a free-standing (011) film of 8 cation layers cut from monoclinic (P21/c) HfO2, with 2 H2O taken up on each face per 37 Å² cell
functional: one-shot HSE06 on r2SCAN+rVV10 orbitals and geometries
remark: this method missed its lab check; sensitive to the arrangement of H; the k-mesh can miss a band edge
ionisation energy (from the bulk band edge, mean of both faces): 7.51 eV

freestanding (001)-oriented monoclinic Hf0.5Zr0.5O2 (P21/c) thin film with a thickness of 8 cation layers, Hf and Zr in alternate planes, with 2 × (O replaced by 2 F) on each face per 27 Å² cell
functional: one-shot HSE06 on r2SCAN+rVV10 orbitals and geometries
remark: not checked against measurements; the k-mesh can miss a band edge
ionisation energy (face with the higher vacuum level): 10.25 eV
ionisation energy (face with the lower vacuum level): 10.16 eV
electron affinity (face with the higher vacuum level): 4.72 eV
electron affinity (face with the lower vacuum level): 4.63 eV
calculated band gap (counting any surface states): 5.53 eV